Calculated properties

[hybrid DFT (HSE06)] (001)-oriented AgIn4 surface in I4/m, 9.8 Å slab (remark: doubtful: it includes the strain energy of another functional's geometry): E_surf = 0.30 J m⁻²
[LC-ωPBE] KNa2BiBr6 in R3: calculated maximum bandgap in the neighbourhood of the Fermi energy = 9.151 eV, calculated HOMO-LUMO gap = 9.151 eV
[GAM] BaCF2MnO3 in P6_3/m, neutral Ba monovacancy, 48-atom supercell (remark: doubtful: the cell's symmetry or starting geometry may have kept it from a lower structure): largest local magnetic moment (spin contribution) = 4.339 Bohr magnetons
[HSEsol] Ba3Cu2O5, (010) film, slab thickness of about 8 Å, indexed in the ordered cell, Ba atoms nearest the surface replaced with Pb: total magnetic moment per atom = 0.10 Bohr magnetons per atom